formula; symmetry; system; method; remark; result
a-HfO2 between two W(110) contacts (6.2 extra O/nm²); -; "O atom (bonded to 4 Hf at 2.11 to 2.32 Å; 2.5 Å from the defect's centre; 3.5 Å into the amorphous HfO2 from the electrode's outer plane) at H on O's site (1.3 Å outside the electrode's outer plane) in a stack"; PBEsol ΔSCF on r2SCAN geometries; "atoms' shifts narrowly missed their lab check; one small model of the interface; the stack has a lower, rebuilt form; the oxide's binding energies are probably too high"; core-level O 1s binding energy (from the Fermi level, calibrated to one measured line) 531.35 eV
amorphous ternary oxide containing gallium and zinc in a mole ratio of 2 to 1; -; Zn atom (bonded to 4 O at 1.90 to 2.09 Å), pristine, quenched model 8; r2SCAN with semicore states; "such values missed their lab check; a learned potential made the glass"; quadrupole coupling C_Q of ⁶⁷Zn 26.3 MHz
migration of Ru along a Σ3 [1-10](111) symmetric tilt grain boundary in fcc-Ir; -; -; DFT-r2SCAN; "this method missed its lab check; not relaxed in its magnetic state"; segregation energy from its most stable site in bulk Ir (negative if bound) -0.03 eV
MgO (magnesium oxide); No. 225; sodium replacing magnesium, charge 0, spin 1/2, about Cs symmetry, nucleus: Mg with 6 O at 2.02 to 2.13 Å, 2.13 Å from the atom with the most spin; DD-PBE0 on HSE06 geometries; "HSE06, which gave the structure, may spread the hole too far; its structure isn't quite that of the measured centre"; "quadrupole coupling eQVzz/h of ²⁵Mg 4.47 MHz; net spin on the atom (in its Voronoi cell) 0.004 electrons"
bare Ta(110); -; "reaction NMe2* → MeN=CH2* + H* (ligand's decomposition on a metal; following HNMe2 → NMe2* + H), 1.23 nm² cell"; RPBE//r2SCAN+rVV10; "the saddle may be that of another motion; the starting surface has a lower form"; activation barrier (largest rise from a minimum to a saddle) 0.13 eV
Si vacancy plus 4 H atoms near the interface of Si4O5N2 on an Si(001) substrate; -; 1.0 Å deep in Si, measured from interface 1; DFT-r2SCAN; "one site in one model; not checked against measurements"; passivation reaction energy (negative if exothermic) exchanging atoms with H2 molecules (Fermi level at mid-gap of Si) -2.46 eV
amorphous In2O3 (a-In2O3); -; O atom (neighbours In at 2.03 Å (which has 5 O), In at 2.06 Å (6 O), In at 2.12 Å (6 O)), sample 6, generated by quenching, no defect introduced, smeared by 1 eV, energy axis anchored to the peak position measured for ZnO; LAK with a full core hole on r2SCAN geometries; "such values missed their lab check; a learned potential made the glass"; "onset of the O K-edge absorption (where the cross-section reaches 0.25 Mb) 531.04 eV; centroid of the O K-edge absorption (over 528 to 548 eV) 538.34 eV; peak energy of the O K-edge absorption (1st of 4 peaks) 533.1 eV; peak energy of the O K-edge absorption (2nd of 4 peaks) 534.7 eV; peak energy of the O K-edge absorption (3rd of 4 peaks) 539.1 eV; peak energy of the O K-edge absorption (4th of 4 peaks) 541.2 eV"
amorphous indium gallium zinc oxide with an atomic ratio of In:Ga:Zn = 5:1:6; -; "H atom (of a hydroxyl; nearest O at 0.983 and 1.79 Å; its O has In at 2.06 Å (which has 6 O), In at 2.42 Å (5 O)) at interstitial H (charge +1; as a hydroxyl; nearest metals Ga at 2.4 Å, In at 2.6 Å, Zn at 2.9 Å, In at 3.1 Å and In at 3.2 Å)"; LAK on r2SCAN geometries; "such values missed their lab check, which had only other elements; a learned potential made the glass"; "quadrupole coupling C_Q of ²H 0.234 MHz; field-gradient asymmetry η 0.08"
orthorhombic (Pca2_1) HfO2(001) ferroelectric capacitor with Ti-terminated TiN(111) electrodes at zero bias; -; 8 cation planes thick, rock-salt TiN strained to fit the film, abrupt single-domain model, polarization counted from cubic fluorite, with 1/2 F added for each outermost cation at its top interface, polarized toward the top interface, at the interface that the polarization points away from; r2SCAN+rVV10; not checked against measurements; "areal density of contacts from the film's O to the electrode's Ti 22.9 per nm²; shortest length of contacts from the film's O to the electrode's Ti 2.07 Å; mean length of contacts from the film's O to the electrode's Ti 2.16 Å; areal density of contacts from the film's Hf to the electrode's Ti 26.7 per nm²; shortest length of contacts from the film's Hf to the electrode's Ti 2.91 Å; mean length of contacts from the film's Hf to the electrode's Ti 3.42 Å"
β-Si3N4(0001) with 6.0 NH2 and 6.0 NH per nm²; -; band of the antisymmetric Si-N stretch of N bonded to Hf and two Si (one mode per cell) at the reacting site before the step N-HfCl(NH2)2* + NH3 → N-Hf(NH2)3* + HCl (earlier: HfCl4 binds at N-H and loses Cl as HCl, then NH3 replaces the grafted group's Cl with NH2, releasing HCl (twice)), 1.5 nm² cell; rev-vdW-DF2; not checked against measurements; infrared intensity (per cell, field normal to the surface) 63 km/mol
intergranular diffusion of N along the Σ5 (210)[001] symmetrical tilt boundary in fcc Au; -; -; RPBE; "the same calculation in r2SCAN missed its lab check; may depend on the cell's width"; "activation energy including any defect formation (along [1-20]) 0.47 eV; activation energy in the easiest direction minus the bulk's -0.19 eV; activation energy in the easiest direction minus the bulk's, plus the segregation energy -0.71 eV"
gaseous ZrPhCl3; -; name: trichloro(phenyl)zirconium; G0W0@ωB97X-D3(BJ)//ωB97X-D3(BJ); not checked against measurements; binding energy of occupied level 19 (counted from the highest, with levels of like energy grouped) 38.2 eV
amorphous In-Ga-Zn oxide (In:Ga:Zn = 2:1:3); -; "O atom (neighbours Ga at 1.89 Å (which has 4 O), Zn at 1.96 Å (4 O), Zn at 2.07 Å (4 O), In at 2.38 Å (3 O); 3.18 Å from the defect) at an O vacancy (charge 0; the missing O was bonded to 2 In and 2 Zn; nearest metals In at 1.6 Å, Zn at 1.8 Å, In at 2.3 Å, Zn at 2.5 Å and Zn at 3.4 Å), 1 eV broadening, energy scale calibrated to ZnO's measured peak"; LAK with a full core hole on r2SCAN geometries; "such values missed their lab check; a learned potential made the glass"; "onset of the O K-edge absorption (where the cross-section reaches 0.25 Mb) 531.83 eV; centroid of the O K-edge absorption (over 528 to 548 eV) 538.42 eV; peak energy of the O K-edge absorption (1st of 4 peaks) 535.6 eV; peak energy of the O K-edge absorption (2nd of 4 peaks) 539.5 eV; peak energy of the O K-edge absorption (3rd of 4 peaks) 544.8 eV; peak energy of the O K-edge absorption (4th of 4 peaks) 546.6 eV"
AlGa7As8; No. 216; silicon replacing aluminum, alloy with ordered site occupancies; r2SCAN with HSE06 band edges + a hydrogenic model with r2SCAN's band mass; "spin-orbit coupling matters here, and is left out; this method missed its lab check"; "transition level above valence band (+1/0) 1.48 eV; transition level below conduction band (+1/0) 0.01 eV"
monoclinic zirconium dioxide; No. 14; gold replacing zirconium, spin-polarized, total moment 1 μB at charge state -2 and 0 μB at charge state -3, not the lowest-energy structure but a metastable one at charge state -3; HISS; "the host also self-traps holes; such values missed their lab check"; "vertical emission energy if radiative (hole capture at charge -3) 2.76 eV; vertical photoionization energy (hole release from charge -2) 5.80 eV"
amorphous indium gallium zinc oxide with an atomic ratio of In:Ga:Zn = 1:4:1; -; Ga atom (bonded to 4 O at 1.81 to 1.88 Å) (the higher in coupling of 2 such), pristine, quenched model 4; r2SCAN with semicore states; "such values missed their lab check; a learned potential made the glass"; quadrupole coupling C_Q of ⁷¹Ga 25.6 MHz
amorphous ternary oxide containing gallium and zinc in a mole ratio of 5 to 1; -; "Ga atom (neighbours O at 1.84, 1.85 and 1.86 Å; H at 1.58 Å; nearest metal Ga at 3.00 Å; 1.58 Å from the defect) at interstitial H (charge -1; as H on metal; nearest metals Ga at 1.6 Å, Zn at 1.9 Å, Ga at 3.0 Å, Ga at 3.2 Å and Ga at 3.2 Å)"; r2SCAN ΔSCF; "not checked against measurements; a learned potential made the glass; usually not the lowest form at this charge; without the cell's charged background, about 0.2 eV higher per unit of positive charge"; core-level Ga 2p binding-energy shift (relative to its element's mean in the defect-free film) 0.27 eV
F-covered AlN(0001), θ = 0.75 per top Al atom; -; recoil ejection of AlF from the surface, single trajectory, recoil energy 13.59 eV, whole AlF group kicked along the outward surface normal, 3 Al–N bonds to the surface, group's Al atom 1.67 Å below the topmost atom, 1.00 nm² cell, 0 K; r2SCAN molecular dynamics; -; "rise of the AlF (at 7.2 fs) 0.53 Å; rise of the AlF (at 14.85 fs) 1.04 Å; rise of the AlF (at 23.82 fs) 1.53 Å; rise of the AlF (at 36.22 fs) 2.04 Å; rise of the AlF (at 55.01 fs) 2.55 Å; rise of the AlF (at 77.46 fs) 3.05 Å"
migration of Cl along a Σ3 [1-10](112) symmetric tilt grain boundary in fcc-Cu; -; -; DFT-PBEsol; the same calculation in r2SCAN missed its lab check; "migration barrier of the pair of substitutional Cl and a vacancy on Cu sites (along [11-1]) 1.03 eV; migration barrier of the Cl interstitial or interstitialcy (along [1-10]) 0.31 eV; migration barrier of the Cl interstitial or interstitialcy (along [11-1]) 0.68 eV"
hexagonal lanthana; -; silicon–oxygen defect pair (Si_La–O_i), charge 0, spin 1/2, about C1 symmetry, nucleus: La with 7 O at 2.35 to 2.74 Å, 2.64 Å from the atom with the most spin, mean of 2 alike; DFT-HSE06; "this charge is never the stable one; the isotropic part lacks core polarization"; "principal ¹³⁹La hyperfine value (smallest in size) -8.87 MHz; principal ¹³⁹La hyperfine value (middle in size) -11.2 MHz; principal ¹³⁹La hyperfine value (largest in size) -13.6 MHz"
PtAl2 (platinum dialuminide); No. 225; fluorite-type structure, at 8 GPa hydrostatic pressure, shear on (001) along [110] with other stresses relaxed, stress and strain relative to the pressurized state; DFT-r2SCAN; past the first instability in r2SCAN; "strain normal to the plane (at 10.5% shear strain) -1.6 %; strain normal to the plane (at 14% shear strain) -2.9 %; strain normal to the plane (at 17.5% shear strain) -4.7 %; strain normal to the plane (at 21% shear strain) -6.6 %; strain normal to the plane (at 24.5% shear strain) -8.9 %; strain normal to the plane (at 28% shear strain) -11.4 %"
hydroxyl-terminated monoclinic HfO2 (-111) (terminal OH: 2.3 nm⁻², bridging OH: 2.3 nm⁻², H2O: 2.3 nm⁻²); -; "Al atom (in C2H6Al; bonded to 2 C, and to 2 O of the surface) of the adsorbed product of the step O-H* + AlMe3 → O-AlMe2* + CH4, adsorption density 0.76 nm⁻²"; HSE06 ΔSCF on r2SCAN+rVV10 geometries; "not checked against measurements; the product may have lower forms"; core-level Al 2p3/2 binding-energy shift (relative to Al bonded to 3 C in gaseous AlMe3) -1.51 eV
the reaction RuCl2(CO)3* + AlCl2* → RuCl(CO)3* + AlCl3* on Al/Ru-terminated RuAl(110); -; -; RPBE//rev-vdW-DF2; the saddle has no imaginary mode on a rigid slab; activation barrier from the separately adsorbed reactants 0.36 eV
aqueous reaction HF + H7FO6Si5 (SMILES F[Si]12O[SiH2]O[SiH](O[SiH2]O1)O[SiH2]O2) → H8F2O6Si5 (SMILES O[SiH2]O[SiH]1O[SiH2]O[Si](F)(F)O[SiH2]O1); -; 1 M undissociated species in pure water, implicit solvent only; ωB97M-V/SMD//B3LYP-D4; "checked against only a few measurements; the continuum hydrates HF too weakly"; "Gibbs energy of reaction at 25 °C -11.8 kJ/mol; electronic energy of reaction -49.1 kJ/mol"